4H-SiC in P6_3mc, H_{C} defect, 4H, C k site, +1 charge state, off-center H, free-carrier scattering neglected, defect concentration 1×10²⁰ cm⁻³ by PBEsol (partly with r²SCAN force constants) + T-matrix and Boltzmann transport (remark: the same calculation in r2SCAN missed its lab check on dopants that give free carriers; from a small supercell, whose images affect the defect strongly; rough, as an atom is too loosely held to be harmonic) → mode-averaged phonon scattering rate at 2 THz due solely to defect-induced mass disorder 0.012 ns⁻¹, mode-averaged phonon scattering rate at 3 THz due solely to defect-induced mass disorder 0.059 ns⁻¹, mode-averaged phonon scattering rate at 4 THz due solely to defect-induced mass disorder 0.18 ns⁻¹, mode-averaged phonon scattering rate at 6 THz due solely to defect-induced mass disorder 0.92 ns⁻¹, mode-averaged phonon scattering rate at 8 THz due solely to defect-induced mass disorder 3.4 ns⁻¹, mode-averaged phonon scattering rate at 12 THz due solely to defect-induced mass disorder 5.7 ns⁻¹
CoSi2(111) without adsorbates, its outer trilayer consisting of one Co plane between two Si planes, Si atom (bonded to 2 H and 2 I) of intact adsorbed SiH2I2, adsorbed at a surface density of 0.91 × 10¹⁴ per cm² by RPBE ΔSCF on r²SCAN+rVV10 geometries (remark: not checked against measurements; at best metastable, as a reacted form is lower) → EB(Si 2p3/2) + Φ(adsorbate-free surface) − EB(Si 2p3/2, Si bonded to 2 H and 2 I in SiH2I2 gas) -1.84 eV
amorphous phase of InGaZnO4 (270 K/ps quench), In atom (bonded to 6 O; 3.64 Å from the defect) at an O vacancy (charge +2; the missing O was bonded to 1 In and 2 Ga; nearest metals Ga at 2.1 Å, In at 2.2 Å, Ga at 2.4 Å, Zn at 3.0 Å and Ga at 3.0 Å) by r²SCAN (remark: not checked against measurements; a learned potential made the glass; includes a lasting rearrangement of the glass; without the cell's charged background, about 0.2 eV higher per unit of positive charge; with the core hole its sign may differ) → initial-state In 1s core-level binding energy shift relative to the In average in the defect-free film 0.33 eV, initial-state In 1s core-level shift (CLS) from the same atom's binding energy in the pristine structure 0.19 eV
reactant complex of the gas-phase abstraction Pt(MeCp)(CH3)3 + Cl → Pt(cyclo[C(CH2)CHCHCHCH])(CH3)3 + HCl, spin doublet by PW6B95-D3(BJ)//ωB97X-D3(BJ) (remark: not checked against measurements) → enthalpy at 298 K with respect to the infinitely separated reactants -119.3 kJ mol⁻¹
BCl3 adsorbed on fluorinated α-Al2O3(0001), with 15.3 bridging F per nm², coverage 0.73 per nm², intact by r²SCAN+rVV10 → shortest non-bonded adsorbate Cl to surface F distance 3.25 angstrom, largest change in d(B–Cl) from the free to the adsorbed molecule 0.001 angstrom
atomic H adsorbed on Ge(111), with one H on each top Ge atom, adsorbate surface density 0.80 × 10¹⁸ m⁻² by rev-vdW-DF2//r²SCAN+rVV10 (remark: not checked against measurements; at best metastable, as a reacted form is lower in r2SCAN+rVV10; a bond of the surface opens) → E_slab+ads − E_slab − E_ads,free -0.98 eV, energy of adsorption from half an isolated H2 molecule 1.45 eV
Si dangling bond (backed by two Ge and one O) with added CH3 near the interface of HfO2/SiO2 on Si0.75Ge0.25(001) strained to Si, Si0.75Ge0.25 side of interface 4, the lower (001) face of Si0.75Ge0.25 against SiO2, 0.4 Å in by HSE06 (remark: one site in one model; the site was built around H, so may be tight; a lower structure may be missing; not checked against measurements) → BE relative to a free CH3 radical (positive = bound), charge state 0 initial and final 3.46 eV, binding energy (positive if bound) relative to a free CH3 radical (Fermi level at the VBM of Si0.75Ge0.25) 3.46 eV, binding energy (positive if bound) relative to a free CH3 radical (Fermi level at mid-gap of Si0.75Ge0.25) 3.46 eV, binding energy (positive if bound) relative to a free CH3 radical (Fermi level at the CBM of Si0.75Ge0.25) 3.24 eV
Cl_O in amorphous Ga-Zn oxide (Ga:Zn = 1:2), O site originally coordinated by Ga (1.85 Å) and three Zn (1.97, 2.02 and 2.12 Å) by HSE06 (remark: a learned potential made the glass; not checked against measurements; one site in one model) → O-vacancy filling reaction energy vs. ½Cl2 (q_empty = 0, q_filled = +1, EF at CBM, favorable below zero) -1.61 eV, O-vacancy filling reaction energy vs. ½Cl2 (q_empty = +2, q_filled = +1, EF at CBM, favorable below zero) -2.24 eV
bare (110) face of molybdenum, (diisopropylamino)silane adsorbed on a full inhibitor layer of butanethiol (bound by BuSH → C4H9S* + ½ H2; 5.9 per nm²), less one molecule per cell,, 1.54 nm² slab cell, gas phase at 10 Pa by transition-state theory on r²SCAN+rVV10 (remark: not checked against measurements; with estimated vibrations) → log10 θ_mol,eq (fractional, non-reactive) at 250 °C -10.6
gas-phase dissociative electron attachment e⁻ + CH2NMe2 → NMe2 + CH2⁻, parent molecule: dimethylaminomethyl radical by B2GP-PLYP-D3(BJ)//ωB97X-D3(BJ) (remark: not checked against measurements) → thermochemical threshold at 0 K 3.52 eV
single gas-phase pair of neutral O and V atoms, lowest electronic state found, interaction energy divided by the bare nuclear Coulomb repulsion by scalar-relativistic r²SCAN (remark: not checked against measurements; r2SCAN's free V atom has a configuration that isn't the lowest in CCSD(T)) → screening function Φ(R = 0.7 Å) 0.0311, screening function Φ(R = 0.8 Å) 0.0190, screening function Φ(R = 0.9 Å) 0.0114, screening function Φ(R = 1 Å) 0.00639, screening function Φ(R = 1.1 Å) 0.00278, screening function Φ(R = 1.2 Å) 0.000131
pre-reaction complex for the gas-phase abstraction reaction MoO2Br2 + H → MoO2Br + HBr, spin doublet by PW6B95-D3(BJ)//ωB97X-D3(BJ) (remark: not checked against measurements) → enthalpy at 298 K with respect to the infinitely separated reactants -23.9 kJ mol⁻¹